{"formula": "hexagonal UPdSn (10-10) surface", "sg": "P63/mmc", "case": "8.5 Å thick film", "lab value": "bulk UPdSn (CaIn2 type, P63/mmc): band gap 0 eV (a metal, no gap)", "xc": "HSE06 hybrid DFT", "computed band gap [eV]": 0.00}
{"formula": "InP", "lab value": "band gap 1.35 eV (cubic (-43m))", "xc": "HSE06 hybrid DFT", "computed band gap [eV]": 1.41}
{"formula": "PdCuGa", "sg": "I4mm", "case": "(100) surface, 7.7 Å film", "xc": "WC", "computed band gap [eV]": 0.00}
{"formula": "MoBiO4", "sg": "Pnc2", "case": "(010) surface, 8.1 Å film", "xc": "optB86b-vdW", "remark": "doubtful: the gap is so narrow that the bands may be crossed or inverted", "computed band gap [eV]": 0.10}
{"formula": "tetragonal ErTiGe (001) surface", "sg": "P4/nmm", "case": "7.6 Å thick film", "xc": "r2SCAN+SOC", "computed band gap [eV]": 0.00}
{"formula": "SrPuO4", "sg": "R-3m", "case": "(11-20) surface, 3.9 Å film", "xc": "HSE06 hybrid DFT", "computed band gap [eV]": 2.20}
{"formula": "cubic Fr2NaFeCl6 (110) surface", "sg": "Fm-3m", "case": "7.3 Å thick film", "xc": "optPBE-vdW", "computed band gap [eV]": 0.74}
{"formula": "Ga2Ge2O7", "sg": "C2/m", "case": "(010) surface, 12.8 Å film", "xc": "HSE06 hybrid DFT", "computed band gap [eV]": 4.49}
{"formula": "hexagonal YbNiAl", "sg": "P-62m", "xc": "BEEF-vdW", "remark": "4f levels left out", "computed band gap [eV]": 0.00}
{"formula": "tetragonal Nb5W3 (110) surface", "sg": "P4/mmm", "case": "9.1 Å thick film", "xc": "HSE06 hybrid DFT", "computed band gap [eV]": 0.00}
{"formula": "K2GeF6", "sg": "Fm-3m", "xc": "HSE06 hybrid DFT", "computed band gap [eV]": 8.73}
{"formula": "Sn3Se3S", "sg": "P21/m", "case": "sheet, 2 layers", "xc": "HISS", "computed band gap [eV]": 0.66}